Within AM05, the (101) face of tetragonal TaCu (P4/nmm) (10.4 Å thin film) is found to have a density of states within about 0.2 eV of the Fermi level of 0.795 states/eV per atom.
Within PBEsol, the (11-20) face of trigonal Zr3TiAs4 (P3m1) (5.6 Å thin film) is found to have a density of states within about 0.2 eV of the Fermi level of 0.544 states/eV per atom.
The (110) face of tetragonal Au2AgAl (P4/mmm) (4.4 Å thin film) was studied in r2SCAN+D3(BJ), where its density of states within about 0.2 eV of the Fermi level equals 0.474 states/eV per atom.
The (001) surface of Hf5C4N (I4/m) (6.9 Å film) was studied in HSE06, where its density of states within about 0.2 eV of the Fermi level equals 0.124 states/eV per atom.
Within r2SCAN+D3(BJ), MnP-type iridium monosilicide is found to have a density of states within about 0.2 eV of the Fermi level of 0.411 states/eV per atom.
Within PBEsol, the (110) face of tetragonal Hf5NbFe4 (P4/mmm) (6.6 Å thin film) is found to have a density of states within about 0.2 eV of the Fermi level of 1.058 states/eV per atom, a spin polarisation near the Fermi level of -32.64 % and a largest spin moment on one atom of 0.968 μB.
The (100) face of tetragonal SrAg2GeSi (I4mm) (8.7 Å thin film) was studied in LDA, where its density of states within about 0.2 eV of the Fermi level equals 0.362 states/eV per atom.
Within PBEsol, the (110) surface of CrPt5 (P4/mmm) (7.7 Å film) (remark: doubtful) is found to have a density of states within about 0.2 eV of the Fermi level of 1.254 states/eV per atom.